First-principles data

Crystal  Space group  System  Method  Result  experiment
ordered Hf0.5Zr0.5GeO4  I-4  -  LDA  theoretical minimum direct band gap 3.828 eV  -
kochkarite (PbBi4Te7)  P-3m1  +0.8% uniaxial strain along [11-20]  PBE+D3(BJ)  m_e* 0.11 m₀  PbBi4Te7 (P-3m1): electron mass = 0.29 m_e (298 K, effective carrier mass, strongly degenerate n-type, plasma-edge reflectivity)